1. Co3Fe2Ge (P-3m1, #164): PBEsol+DMFT calculated band gap 0.00 eV
2. CuRu4V4Zn3 (I4mm, #107): r²SCAN E_form -0.28 eV per atom